DFT results

Q: What does r2SCAN give for a Be_{Hf} center in monoclinic HfO₂ (net charge -2, off-centre Be in the optimised geometry, akin to an interstitial with an adjacent vacancy)?
A: The Be–O distance (4th nearest O among the neighbors of Be and of its original site) is 2.92 Å, the stretching constant k(Be–O) for the 4th nearest O among atoms neighboring Be or its starting site is -1.1 eV/Å², the Be–O distance (5th nearest O among the neighbors of Be and of its original site) is 3.04 Å, the stretching constant k(Be–O) for the 5th nearest O among atoms neighboring Be or its starting site is -1.2 eV/Å², the Be–O distance (6th to 7th nearest O among the neighbors of Be and of its initial site) is 3.06 Å and the Be–O stretching force constant for the 6th to 7th nearest O among the neighbors of Be and of its initial site is -0.9 eV/Å².

Q: What does r2SCAN give for Be on Al's site in α-Al2O3 in R-3c (charge -1, Be relaxed off the site)?
A: The interatomic distance from Be to each of its 3 nearest O among the neighbours of Be and of its original site is 1.63 Å, the Be–O stretching force constant for the 3 nearest O atoms among the neighbors of Be and of its initial site is 5.9 eV/Å², the Be–O distance (4th to 6th nearest O among the neighbors of Be and of its initial site) is 2.47 Å and the Be–O stretching force constant for the 4th to 6th nearest O among the neighbors of Be and of its initial site is -2.3 eV/Å².